First-principles data

crystal & system & method & remark & size of the quadrupole coupling C_Q of ¹⁷O (mean over 32 sites) [MHz] & size of the quadrupole coupling C_Q of ¹⁷O (lowest of 32 sites) [MHz] & size of the quadrupole coupling C_Q of ¹⁷O (highest of 32 sites) [MHz] & scatter (1σ) of the size of the quadrupole coupling C_Q of ¹⁷O (over 32 sites) [MHz] & size of the quadrupole coupling C_Q of ¹⁷O (mean over the 4 sites where it's bonded to 2 In and 1 Ga) [MHz] & size of the quadrupole coupling C_Q of ¹⁷O (mean over the 3 sites where it's bonded to 2 In and 2 Zn) [MHz] \\
\hline
amorphous InGaZnO$_{4}$ generated with a cooling rate of 270 K/ps & O atom (of those within 4 Å) whose 1s level changes most at an O vacancy (charge +2) & HSE06 on r²SCAN geometries & such values missed their lab check; a learned potential made the glass; some sites aren't minima in HSE06; some sites include a lasting rearrangement of the glass & 4.25 & 0.97 & 7.35 & 1.82 & 6.18 & 2.44 \\